Relaxed structures from a DFT study of interstitial O near the interface of HfO2/SiO2 on Si(110)

They can include metastable forms and reference structures, such as a clean host or a free molecule. Learned potentials proposed many of the starting structures, and made any amorphous part.

A periodic cell (H4Hf34O131Si122), relaxed in r2SCAN:
291
Lattice="10.8885 0 0 0 11.549 0 -0.6497 0.8591 35.8661" pbc="T T T"
Si 2.385 5.835 0.168
Si 2.53 9.852 0.246
Si 6.743 3.936 0.33
Si 7.992 5.987 0.256
Si 1.172 7.893 0.323
Si 6.688 7.962 0.262
Si 7.9 10.012 0.341
Si 6.495 0.347 0.543
Si 8.09 2.03 0.514
Si 2.572 2.111 0.463
Si 1.096 3.919 0.535
Si 1.21 0.209 0.554
Si 3.915 5.948 2.077
Si 5.288 7.897 2.186
Si 3.872 9.79 2.223
Si 5.344 4.054 2.262
Si 9.323 5.963 2.253
Si 10.716 7.897 2.286
Si 9.323 9.833 2.27
Si 5.172 0.19 2.414
Si 10.753 0.155 2.45
Si 9.425 2.084 2.414
Si 3.922 2.164 2.369
Si 10.684 4.041 2.442
Si 2.583 5.974 4.113
Si 6.651 4.061 4.219
Si 8.001 5.984 4.199
Si 1.181 7.879 4.212
Si 6.608 7.881 4.161
Si 2.557 9.784 4.2
Si 7.986 9.795 4.212
Si 1.238 0.176 4.303
Si 6.633 0.174 4.252
Si 2.535 2.148 4.264
Si 7.977 2.108 4.258
Si 1.197 4.079 4.304
Si 5.281 4.056 6.132
Si 3.908 5.972 6.095
Si 9.352 5.981 6.136
Si 5.274 7.884 6.1
Si 3.928 9.806 6.13
Si 9.353 9.803 6.146
Si 5.273 0.192 6.158
Si 10.716 0.187 6.162
Si 3.927 2.13 6.155
Si 9.361 2.123 6.179
Si 10.717 4.062 6.22
Si 10.735 7.886 6.155
Si 7.985 5.982 8.046
Si 6.605 7.887 8.034
Si 1.222 11.74 8.033
Si 6.627 0.202 8.077
Si 2.571 2.128 8.077
Si 7.996 2.128 8.109
Si 1.206 4.048 8.143
Si 6.633 4.05 8.062
Si 2.577 5.961 8.071
Si 1.225 7.9 8.069
Si 2.581 9.82 8.073
Si 7.971 9.806 8.069
Si 9.41 5.999 9.914
Si 10.694 11.73 9.873
Si 3.892 2.139 10.028
Si 9.402 2.125 10.019
Si 5.31 4.03 10.011
Si 3.916 5.933 10.037
Si -0.14 7.92 9.978
Si 5.247 7.887 9.961
Si 3.91 9.829 10.042
Si 9.347 9.818 9.983
Si 5.269 11.755 9.997
Si -0.165 4.075 10.075
Si 6.857 4.025 11.815
Si 8.091 6.002 11.813
Si 6.702 7.881 11.791
Si 1.12 11.737 11.758
Si 2.362 2.175 11.854
Si 1.243 7.875 11.887
Si 6.673 11.777 11.876
Si 8.116 2.063 11.993
Si 2.545 5.947 11.993
Si 8.035 9.827 11.954
Si 2.522 9.851 11.984
Si 1.027 4.078 12.133
Si 5.368 4.105 13.533
Si 5.151 0.451 13.626
Si 3.824 2.35 13.603
Si 5.385 8.014 13.692
Si -0.123 11.719 13.714
Si 4.068 6.016 13.808
Si 9.287 6.008 13.821
Si -0.064 7.793 13.803
Si 4.102 9.934 13.763
Si 9.498 9.696 13.854
Si 9.233 1.908 14.127
Si 10.451 4.003 14.165
O 1.251 11.856 14.677
H 5.848 0.732 14.884
H 8.29 6.225 14.909
O 6.366 8.336 14.972
O 3.276 2.79 15.133
O 5.627 3.957 15.204
O 0.859 7.82 15.201
O 3.5 5.484 15.298
O 8.764 9.345 15.299
O 8.246 1.489 15.409
O 3.868 9.724 15.392
O 0.273 4.247 15.665
Si 4.101 4.039 15.847
Si 7.281 9.24 15.944
O 6.845 10.799 16.109
Si 1.26 11.549 16.254
O 0.436 10.165 16.41
Si 7.617 0.592 16.632
Si 0.939 8.635 16.588
Si 3.458 9.934 16.92
O 0.503 1.173 17.004
O 2.703 11.372 16.95
Si -0.113 4.523 17.202
O 2.433 8.699 17.215
O 4.051 3.933 17.437
O 9.421 5.412 17.353
O 7.201 8.512 17.368
O 6.537 1.425 17.535
O 8.79 11.652 17.643
O -0.035 8.023 17.693
O 10.423 3.19 18.042
O 1.079 5.272 18.008
O 4.551 9.954 18.116
Si 0.482 1.948 18.399
O 7.067 5.899 18.648
Si 8.659 5.775 18.711
O 1.944 2.331 19.003
Si 6.524 1.816 19.118
O 8.997 7.349 19.174
Hf 6.868 7.954 19.198
Si 10.497 8.019 19.249
O 7.326 3.177 19.349
Hf 3.665 3.739 19.353
Hf 9.131 11.146 19.502
O -0.103 1.031 19.638
Si 1.267 5.563 19.615
O 4.789 7.928 19.668
Si 4.248 9.508 19.669
O 5.015 2.078 19.754
O 2.854 5.603 19.848
O 7.731 9.631 19.918
O 7.267 0.624 19.982
O 0.602 7.001 20.009
O 10.4 9.465 19.97
O 9.018 5.001 20.089
O 2.75 9.829 20.126
O 0.598 4.381 20.486
O 5.04 4.798 20.503
Hf 7.016 4.571 20.727
O 5.248 10.138 20.773
O 6.72 6.743 21.02
Hf 1.628 1.491 21.062
O 3.006 2.987 21.137
Hf 4.5 6.66 21.418
O 9.055 11.312 21.536
Hf 6.93 10.793 21.635
O 3.191 12.06 21.793
Hf 10.108 4.666 21.929
Hf 4.599 2.139 21.984
O 3.101 7.985 22.016
O 0.743 11.236 21.977
O 6.409 3.076 22.061
O 9.55 7.476 22.083
Hf 2.497 10.021 22.137
Hf 10.009 9.46 22.235
O 8.089 5.047 22.525
O 5.657 12.04 22.629
O 9.446 2.889 22.701
O 7.829 9.255 22.66
O 1.027 2.209 22.808
O 3.411 5.589 22.79
Hf 7.751 7.148 22.818
O 0.958 8.802 22.932
O 0.519 5.564 23.002
O 5.616 7.425 23.102
Hf 10.175 0.907 23.218
Hf 1.786 6.998 23.448
O 3.772 2.92 23.728
O 8.231 0.956 23.85
Hf 7.582 2.911 23.753
O 3.759 10.035 23.774
O 9.876 10.537 23.893
O 5.991 4.663 24.444
Hf 4.027 4.877 24.538
Hf 4.877 8.504 24.628
O 6.253 10.15 24.603
Hf 4.938 11.698 24.565
Hf 1.912 2.342 24.737
O 8.362 6.694 24.74
O 6.072 1.864 24.811
O 3.331 7.122 24.826
O 0.209 1.197 24.996
O 3.106 0.804 25.249
O 2.106 4.322 25.283
Hf 8.268 10.63 25.319
O 0.701 6.851 25.357
O 7.962 3.525 25.655
O 5.864 7.07 25.939
O 9.595 9.206 25.937
Hf 7.166 5.456 26
Hf 9.798 7.352 26.112
O 8.927 12.099 26.422
O 4.529 9.213 26.628
O 5.204 11.809 26.632
Hf 6.436 2.382 26.744
O 3.913 5.455 26.679
Hf 1.756 5.727 26.816
O 1.591 2.084 26.886
O 7.376 10.099 27.015
Hf -0.103 12.091 27.045
O 4.394 2.6 27.18
O 8.574 6.169 27.333
Hf 3.24 0.823 27.409
O 6.228 4.317 27.418
O 1.749 10.848 27.382
Hf 4.519 7.314 27.484
O 0.142 4.707 27.565
O 2.48 7.568 27.625
Hf 5.732 10.248 27.904
O -0.105 7.446 27.976
Hf 1.162 9.05 28.284
Hf 4.392 4.195 28.439
O 6.779 1.668 28.52
O -0.431 1.764 28.495
O 2.457 4.572 28.472
O 6.194 8.23 28.502
O -0.511 10.44 28.461
Hf 1.026 3.068 28.696
Hf 9.755 5.696 28.975
O 4.286 11.468 29.01
O 4.842 6.077 29.13
O 2.619 1.855 29.27
O 4.97 8.669 29.257
O 8.006 11.312 29.618
O 8.244 4.624 29.716
Si 9.455 10.615 29.796
Si 7.282 1.169 29.96
O 0.182 4.361 30.133
O 1.781 8.965 30.099
O 4.665 3.294 30.324
O 9.06 9.154 30.271
Hf 4.077 1.134 30.598
O 8.323 2.193 30.622
O 9.686 6.757 30.642
Hf 5.294 7.13 30.804
O 6.01 0.919 30.919
O -0.53 11.421 30.869
Si 8.157 3.745 31.061
O 7.158 7.5 31.192
Si 8.724 7.906 31.217
Si 2.347 8.453 31.546
O 0.379 2.286 31.584
O 3.943 8.312 31.571
Si 0.029 3.876 31.691
Si 5.17 3.986 31.746
O 4.751 5.521 31.837
O 6.773 3.906 31.874
O 1.702 7.006 31.888
Si -0.266 0.871 32.096
O 9.37 4.078 32.105
O 3.253 11.711 32.094
O 1.077 4.613 32.675
O 9.044 8.385 32.732
O 1.896 9.479 32.699
O 4.426 2.992 32.815
O 9.249 1.101 32.915
Si 2.23 11.002 33.129
O 0.826 11.789 33.09
Si 1.241 6.159 33.176
O -0.225 6.585 33.678
Si 9.565 7.686 34.07
Si 4.341 2.996 34.449
Si 8.943 1.137 34.493
O 2.246 6.392 34.451
O 2.72 10.939 34.687
O 8.367 6.913 34.835
O 8.117 2.475 34.91
O 2.794 3.027 34.915
O 5.104 4.356 34.928
H 5.131 8.805 34.94
O 8.169 11.312 34.896
O 5.017 1.636 35.023
O 10.246 8.819 35.007
O -0.527 1.252 35.221
H -0.507 4.6 35.27

A periodic cell (H4Hf34O131Si122), relaxed in r2SCAN:
291
Lattice="10.8885 0 0 0 11.549 0 -0.6497 0.8591 35.8661" pbc="T T T"
Si 2.394 5.872 0.161
Si 6.686 7.978 0.25
Si 6.749 3.957 0.308
Si 7.996 6.008 0.258
Si 1.177 7.927 0.34
Si 2.551 9.869 0.258
Si 7.892 10.032 0.314
Si 2.57 2.139 0.444
Si 1.22 0.227 0.539
Si 6.489 0.374 0.504
Si 8.096 2.045 0.475
Si 1.101 3.954 0.513
Si 3.92 5.968 2.071
Si 5.349 4.07 2.247
Si 5.295 7.914 2.181
Si 3.882 9.81 2.231
Si 9.322 5.98 2.256
Si 10.711 7.918 2.29
Si 9.32 9.856 2.25
Si 5.179 0.214 2.391
Si 10.76 0.172 2.436
Si 9.428 2.1 2.385
Si 3.921 2.183 2.353
Si 10.687 4.059 2.423
Si 2.584 5.988 4.106
Si 6.636 0.192 4.235
Si 7.984 2.123 4.238
Si 6.653 4.073 4.208
Si 8.001 5.997 4.199
Si 1.182 7.894 4.211
Si 6.612 7.896 4.155
Si 2.559 9.8 4.201
Si 7.988 9.813 4.198
Si 1.238 0.191 4.295
Si 2.537 2.162 4.253
Si 1.197 4.091 4.29
Si 5.275 0.204 6.145
Si 3.927 2.14 6.147
Si 5.282 4.065 6.124
Si 3.909 5.981 6.087
Si 9.353 5.991 6.133
Si 5.275 7.895 6.093
Si 3.93 9.817 6.128
Si 9.353 9.815 6.136
Si 10.717 0.198 6.155
Si 9.362 2.134 6.167
Si 10.719 4.072 6.21
Si 10.735 7.897 6.152
Si 1.221 0.197 8.028
Si 7.986 5.988 8.043
Si 6.605 7.893 8.028
Si 6.627 0.209 8.067
Si 2.571 2.135 8.07
Si 7.997 2.135 8.099
Si 1.206 4.054 8.135
Si 6.633 4.056 8.056
Si 2.577 5.968 8.065
Si 1.225 7.906 8.066
Si 2.582 9.827 8.07
Si 7.971 9.813 8.061
Si 9.409 6.001 9.912
Si 10.694 11.732 9.87
Si 3.891 2.141 10.022
Si 9.401 2.127 10.013
Si 5.309 4.031 10.005
Si 3.914 5.935 10.032
Si -0.141 7.923 9.976
Si 5.246 7.889 9.956
Si 3.909 9.831 10.039
Si 9.346 9.82 9.978
Si 5.269 11.758 9.988
Si -0.165 4.077 10.069
Si 6.853 4.023 11.813
Si 8.089 6 11.81
Si 6.699 7.88 11.788
Si 1.119 11.735 11.755
Si 2.362 2.173 11.85
Si 1.243 7.874 11.885
Si 8.032 9.825 11.949
Si 6.67 11.775 11.869
Si 8.114 2.061 11.989
Si 2.543 5.945 11.99
Si 2.522 9.85 11.982
Si 1.025 4.075 12.13
Si 5.366 4.1 13.534
Si 5.152 0.446 13.623
Si 3.823 2.344 13.601
Si 5.38 8.007 13.689
Si -0.125 11.71 13.712
Si 4.064 6.009 13.807
Si 9.284 6 13.819
Si -0.068 7.785 13.8
Si 4.101 9.929 13.763
Si 9.493 9.688 13.851
Si 9.23 1.897 14.125
Si 10.447 3.994 14.165
O 1.246 11.843 14.679
H 5.857 0.727 14.876
H 8.29 6.219 14.908
O 6.361 8.323 14.971
O 3.272 2.782 15.131
O 5.623 3.951 15.206
O 0.849 7.806 15.202
O 3.496 5.477 15.298
O 8.759 9.333 15.296
O 8.246 1.473 15.41
O 3.865 9.718 15.394
O 0.265 4.233 15.668
Si 4.095 4.031 15.848
Si 7.276 9.225 15.943
O 6.84 10.784 16.11
Si 1.251 11.535 16.255
O 0.427 10.151 16.41
Si 7.615 0.576 16.631
Si 0.93 8.621 16.589
Si 3.45 9.921 16.921
O 0.492 1.158 17.005
O 2.692 11.358 16.955
Si -0.121 4.505 17.205
O 2.425 8.684 17.212
O 4.041 3.92 17.438
O 9.414 5.395 17.357
O 7.195 8.493 17.366
O 6.535 1.409 17.534
O 8.787 11.633 17.645
O -0.042 8.011 17.698
O 10.414 3.173 18.046
O 1.071 5.253 18.012
O 4.539 9.937 18.12
Si 0.472 1.928 18.402
O 7.059 5.881 18.649
Si 8.65 5.757 18.715
O 1.935 2.31 19.006
Si 6.521 1.796 19.117
O 8.989 7.33 19.178
Hf 6.859 7.934 19.197
Si 10.489 8.001 19.254
O 7.319 3.159 19.351
Hf 3.653 3.717 19.353
Hf 9.123 11.123 19.504
O -0.11 1.007 19.641
Si 1.258 5.545 19.619
O 4.78 7.909 19.672
Si 4.238 9.488 19.673
O 5.009 2.055 19.751
O 2.846 5.582 19.853
O 7.719 9.616 19.908
O 7.263 0.607 19.984
O 0.594 6.983 20.013
O 10.388 9.442 19.983
O 9.008 4.983 20.094
O 2.738 9.802 20.135
O 0.588 4.364 20.491
O 5.03 4.777 20.5
Hf 7.006 4.549 20.731
O 5.238 10.122 20.773
O 6.709 6.721 21.024
Hf 1.617 1.459 21.065
O 2.998 2.955 21.136
Hf 4.494 6.635 21.419
O 9.045 11.286 21.542
Hf 6.923 10.767 21.635
O 3.18 12.027 21.796
Hf 10.102 4.654 21.933
Hf 4.595 2.103 21.974
O 3.093 7.959 22.025
O 0.727 11.199 21.995
O 6.392 3.059 22.066
O 9.548 7.445 22.107
Hf 2.488 9.992 22.146
Hf 9.998 9.432 22.254
O 8.079 5.023 22.529
O 7.804 9.212 22.636
O 5.656 12.014 22.638
O 9.441 2.875 22.698
O 1.012 2.176 22.805
O 3.408 5.566 22.793
Hf 7.74 7.113 22.831
O 0.521 5.543 23.009
O 0.951 8.776 22.957
O 5.61 7.383 23.119
Hf 10.135 0.881 23.218
Hf 1.789 6.971 23.46
O 3.775 2.89 23.72
O 8.212 0.955 23.849
Hf 7.575 2.899 23.762
O 3.775 10.006 23.77
O 9.813 10.505 23.913
O 6.002 4.657 24.458
Hf 4.036 4.833 24.528
Hf 4.881 8.482 24.635
O 6.27 10.123 24.634
Hf 4.938 11.675 24.573
Hf 1.902 2.314 24.721
O 6.064 1.848 24.838
O 8.347 6.67 24.761
O 3.338 7.094 24.845
O 0.177 1.191 24.994
O 3.101 0.786 25.236
O 2.101 4.291 25.256
O 0.701 6.82 25.374
Hf 8.251 10.547 25.401
O 7.982 3.491 25.657
Hf 7.158 5.41 26.038
O 5.885 7.068 26.011
O 9.627 9.178 25.977
Hf 9.796 7.312 26.123
O 8.864 12.066 26.446
O 4.512 9.211 26.601
O 5.19 11.77 26.623
O 3.932 5.393 26.654
Hf 6.487 2.276 26.773
Hf 1.784 5.679 26.794
O 1.596 2.08 26.877
Hf -0.122 12.123 27.022
O 7.358 9.918 27.11
O 4.439 2.533 27.228
O 8.581 6.131 27.344
O 1.737 10.841 27.331
Hf 3.227 0.797 27.406
O 6.288 4.201 27.444
Hf 4.483 7.334 27.48
O 0.157 4.716 27.57
O 2.455 7.534 27.617
Hf 5.689 10.222 27.938
O -0.153 7.465 28.008
Hf 1.134 9.056 28.254
Hf 4.422 4.174 28.415
O -0.479 10.532 28.427
O 6.826 1.374 28.492
O -0.462 1.818 28.451
O 2.477 4.555 28.475
Hf 1.043 3.061 28.707
Hf 9.784 5.692 28.983
O 4.993 6.039 29.019
O 5.324 8.509 28.959
O 4.244 11.423 29.018
O 2.592 1.817 29.273
O 8.245 4.672 29.724
Si 9.659 10.715 29.857
O 8.142 11.244 29.867
Si 7.314 1.087 30.003
O 1.802 9.015 30.048
O 0.18 4.35 30.135
O 4.693 3.237 30.282
O 9.616 9.208 30.366
Hf 4.092 1.125 30.59
O 8.261 2.237 30.595
O 9.762 6.725 30.695
Hf 5.36 7.181 30.671
O 7.364 7.975 30.815
O -0.29 11.591 30.826
O 6.014 0.847 30.923
Si 8.122 3.785 31.063
Si 8.997 8.014 31.212
O 3.996 8.357 31.412
Si 2.404 8.504 31.48
O 4.623 5.538 31.634
O 0.463 2.37 31.704
Si 0.027 3.935 31.716
Si 5.126 4.035 31.684
O 7.015 6.858 31.785
O 6.73 3.956 31.863
O 1.744 7.076 31.868
O 9.354 4.085 32.102
O 3.301 11.768 32.136
Si -0.158 0.936 32.15
O 1.069 4.709 32.671
O 1.985 9.521 32.655
O 4.396 3.059 32.784
O 9.038 8.435 32.76
O 9.3 1.084 32.892
Si 1.273 6.246 33.162
Si 2.296 11.023 33.156
O 0.887 11.81 33.164
O -0.189 6.682 33.671
Si 9.576 7.736 34.099
Si 4.334 3.042 34.416
O 2.271 6.46 34.445
Si 8.947 1.139 34.466
O 2.776 10.915 34.714
O 8.119 2.482 34.868
O 2.791 3.065 34.898
O 5.1 4.396 34.908
O 8.403 6.937 34.863
H 5.124 8.809 34.932
O 8.159 11.32 34.861
O 5.013 1.678 34.986
O 10.245 8.88 35.028
O -0.54 1.256 35.226
H -0.502 4.643 35.245

A periodic cell (H4Hf34O131Si122), relaxed in r2SCAN:
291
Lattice="10.8885 0 0 0 11.549 0 -0.6497 0.8591 35.8661" pbc="T T T"
Si 2.395 5.87 0.162
Si 6.714 7.965 0.245
Si 2.533 9.868 0.248
Si 8.016 5.982 0.31
Si 1.157 7.919 0.315
Si 7.89 10.038 0.319
Si 6.74 3.962 0.356
Si 1.22 0.238 0.543
Si 6.48 0.379 0.5
Si 2.577 2.147 0.452
Si 8.085 2.051 0.505
Si 1.099 3.954 0.518
Si 3.915 5.97 2.077
Si 5.302 7.91 2.172
Si 3.876 9.802 2.221
Si 5.336 4.071 2.276
Si 9.325 5.981 2.299
Si 10.709 7.92 2.284
Si 9.315 9.858 2.256
Si 5.17 0.209 2.387
Si 10.758 0.172 2.439
Si 9.427 2.101 2.403
Si 3.917 2.181 2.366
Si 10.688 4.058 2.433
Si 2.58 5.991 4.111
Si 6.629 0.19 4.233
Si 7.978 2.122 4.25
Si 6.649 4.074 4.227
Si 7.995 5.999 4.227
Si 1.178 7.896 4.209
Si 6.607 7.898 4.158
Si 2.56 9.797 4.199
Si 7.985 9.813 4.204
Si 1.236 0.187 4.298
Si 2.533 2.159 4.262
Si 1.198 4.09 4.297
Si 5.272 0.203 6.146
Si 5.276 4.065 6.136
Si 3.905 5.983 6.092
Si 5.271 7.896 6.096
Si 3.926 9.818 6.13
Si 9.349 9.815 6.141
Si 10.714 0.196 6.158
Si 3.924 2.139 6.154
Si 9.359 2.133 6.174
Si 10.716 4.071 6.216
Si 9.351 5.992 6.151
Si 10.733 7.899 6.153
Si 1.218 0.197 8.031
Si 6.601 7.894 8.031
Si 6.624 0.209 8.069
Si 2.567 2.134 8.075
Si 7.994 2.135 8.105
Si 1.203 4.054 8.139
Si 6.63 4.056 8.065
Si 2.573 5.969 8.068
Si 7.981 5.989 8.055
Si 1.222 7.908 8.066
Si 2.579 9.828 8.072
Si 7.967 9.813 8.065
Si 9.406 6.003 9.92
Si 10.689 11.733 9.872
Si 3.888 2.142 10.027
Si 9.398 2.128 10.017
Si 5.305 4.032 10.012
Si 3.911 5.936 10.035
Si -0.144 7.925 9.975
Si 5.242 7.891 9.958
Si 3.906 9.833 10.041
Si 9.342 9.821 9.981
Si 5.266 11.759 9.99
Si -0.168 4.078 10.073
Si 6.851 4.025 11.818
Si 8.086 6.002 11.818
Si 6.696 7.881 11.789
Si 1.115 11.737 11.756
Si 2.358 2.174 11.852
Si 1.24 7.876 11.882
Si 6.667 11.776 11.871
Si 8.11 2.062 11.991
Si 2.539 5.947 11.992
Si 8.029 9.826 11.952
Si 2.519 9.852 11.984
Si 1.021 4.076 12.132
Si 5.362 4.101 13.537
Si 5.147 0.448 13.623
Si 3.818 2.346 13.602
Si 5.377 8.009 13.689
Si -0.128 11.715 13.713
Si 4.06 6.011 13.809
Si 9.282 6.004 13.824
Si -0.069 7.788 13.797
Si 4.098 9.931 13.764
Si 9.492 9.691 13.852
Si 9.225 1.901 14.126
Si 10.444 3.996 14.165
O 1.246 11.851 14.677
H 5.851 0.732 14.877
H 8.29 6.224 14.915
O 6.361 8.325 14.967
O 3.267 2.785 15.131
O 5.618 3.953 15.208
O 0.858 7.81 15.192
O 3.491 5.479 15.299
O 8.758 9.336 15.296
O 8.238 1.479 15.408
O 3.864 9.719 15.394
O 0.265 4.231 15.666
Si 4.09 4.033 15.85
Si 7.274 9.227 15.941
O 6.836 10.787 16.104
Si 1.252 11.538 16.252
O 0.43 10.152 16.401
Si 7.606 0.58 16.629
Si 0.933 8.623 16.58
Si 3.45 9.923 16.922
O 0.489 1.157 17.004
O 2.693 11.361 16.954
Si -0.123 4.504 17.202
O 2.424 8.687 17.212
O 4.035 3.921 17.438
O 9.411 5.392 17.352
O 7.193 8.496 17.362
O 6.523 1.408 17.531
O 8.778 11.641 17.642
O -0.049 8.01 17.68
O 10.409 3.173 18.044
O 1.069 5.254 18.006
O 4.541 9.939 18.12
Si 0.465 1.927 18.401
O 7.054 5.877 18.637
Si 8.645 5.752 18.709
O 1.927 2.311 19.005
Si 6.509 1.794 19.116
O 8.987 7.327 19.167
Hf 6.857 7.928 19.191
Si 10.484 8.001 19.235
O 7.315 3.152 19.349
Hf 3.646 3.722 19.354
Hf 9.105 11.128 19.502
O -0.12 1.008 19.638
Si 1.257 5.551 19.612
O 4.999 2.058 19.749
O 4.783 7.907 19.668
Si 4.238 9.484 19.671
O 2.843 5.585 19.847
O 7.709 9.614 19.906
O 7.244 0.599 19.983
O 0.596 6.993 19.997
O 10.378 9.442 19.965
O 9 4.983 20.091
O 2.735 9.794 20.123
O 0.58 4.377 20.488
O 5.028 4.776 20.5
Hf 7.004 4.543 20.729
O 5.227 10.115 20.783
O 6.715 6.715 21.015
Hf 1.615 1.46 21.059
O 2.988 2.962 21.138
Hf 4.503 6.639 21.424
O 9.034 11.288 21.537
Hf 6.913 10.758 21.645
O 3.181 12.029 21.772
Hf 10.1 4.678 21.934
Hf 4.591 2.109 21.97
O 3.098 7.961 22.023
O 0.728 11.198 21.975
O 6.393 3.059 22.065
O 9.555 7.412 22.091
Hf 2.49 9.996 22.133
Hf 10 9.411 22.218
O 8.073 5.016 22.54
O 7.827 9.194 22.611
O 5.654 12.03 22.63
O 9.451 2.88 22.689
O 1.019 2.155 22.817
O 3.414 5.565 22.789
Hf 7.737 7.109 22.828
O 0.95 8.771 22.935
O 0.538 5.537 23.01
O 5.614 7.382 23.108
Hf 10.142 0.876 23.206
Hf 1.795 6.976 23.454
O 3.773 2.877 23.725
Hf 7.586 2.913 23.755
O 3.77 10.025 23.753
O 8.229 0.959 23.867
O 9.822 10.489 23.872
O 6.008 4.655 24.452
Hf 4.041 4.829 24.522
O 6.287 10.136 24.538
Hf 4.879 8.512 24.625
Hf 4.961 11.679 24.575
Hf 1.906 2.291 24.727
O 6.065 1.869 24.828
O 8.351 6.715 24.766
O 3.33 7.103 24.84
O 0.173 1.155 25.001
O 2.094 4.273 25.246
O 3.121 0.768 25.255
Hf 8.28 10.541 25.346
O 0.677 6.821 25.373
O 7.984 3.494 25.656
Hf 7.166 5.424 26.035
O 5.88 7.052 25.983
O 9.752 9.254 25.997
Hf 9.793 7.368 26.131
O 8.842 12.025 26.471
O 3.921 5.393 26.63
O 4.514 9.229 26.552
O 5.262 11.781 26.628
Hf 6.481 2.276 26.757
Hf 1.772 5.666 26.768
O 1.599 2.052 26.868
O 7.343 9.774 26.935
Hf -0.13 12.066 27.02
O 4.442 2.523 27.247
O 8.58 6.153 27.344
Hf 3.248 0.782 27.406
O 6.285 4.204 27.435
Hf 4.47 7.374 27.422
O 1.707 10.841 27.359
O 0.143 4.705 27.553
O 2.437 7.527 27.596
O -0.161 7.465 28.016
Hf 5.839 10.262 27.989
Hf 1.151 9.029 28.236
O -0.455 1.767 28.446
Hf 4.413 4.206 28.395
O 2.461 4.548 28.445
O 6.842 1.344 28.489
O 10.367 10.452 28.493
Hf 1.024 3.054 28.663
O 5.295 8.524 28.903
Hf 9.788 5.702 28.976
O 4.941 6.073 28.994
O 4.251 11.46 29.026
O 2.575 1.836 29.273
O 8.26 4.654 29.719
O 7.02 10.261 29.776
Si 9.672 10.601 29.929
O 8.094 11.264 29.948
Si 7.239 1.195 30.027
O 0.193 4.326 30.123
O 1.762 8.998 30.053
O 4.668 3.318 30.289
O 9.408 9.181 30.52
Hf 4.045 1.161 30.579
O 8.332 2.221 30.565
Hf 5.382 7.255 30.588
O 9.787 6.721 30.686
O 7.274 7.526 30.914
O -0.377 11.586 30.854
O 5.985 1.025 30.984
Si 8.175 3.773 31.057
Si 8.809 7.867 31.237
O 4.017 8.424 31.369
Si 2.423 8.508 31.47
O 0.471 2.348 31.717
Si 0.066 3.924 31.706
Si 5.187 4.069 31.687
O 4.855 5.624 31.674
O 6.787 3.898 31.861
O 1.821 7.058 31.873
O 9.393 4.082 32.103
O 3.257 11.801 32.127
Si -0.187 0.939 32.175
O 1.992 9.517 32.65
O 1.116 4.697 32.652
O 4.408 3.142 32.795
O 8.863 8.244 32.81
O 9.275 1.12 32.91
Si 1.31 6.235 33.155
Si 2.278 11.022 33.151
O 0.846 11.77 33.166
O -0.158 6.666 33.643
Si 9.565 7.655 34.115
Si 4.342 3.08 34.424
Si 8.943 1.169 34.49
O 2.288 6.445 34.454
O 2.764 10.924 34.706
O 8.112 2.507 34.894
O 2.797 3.08 34.906
O 5.1 4.426 34.944
H 5.157 8.782 34.923
O 8.172 11.341 34.882
O 5.023 1.707 34.977
O 8.478 6.811 34.962
O 10.226 8.845 34.997
O -0.532 1.295 35.224
H -0.494 4.633 35.245
